Calculated properties

A thin (001)-oriented layer of CoFe (around 8 Å thick, {110} surface in the parent cubic setting, substitutional Mn on the outermost Fe sites) was studied in AM05, where its magnetization M equals 2.08 μB/atom. the AlCo (11-20) surface [No. 187] (5.4 Å slab) was studied in PBEsol, where its magnetization M equals 0.33 μB/atom. Within PBE, a (101) film of NiFe (about 10 Å thick, with Pt for the outermost Fe) is found to have a magnetization M of 1.15 μB/atom. the CaMnBi2 (100) surface [No. 129] (4.6 Å slab) was studied in PBE (remark: not the ground state), where its magnetization M equals 1.01 μB/atom.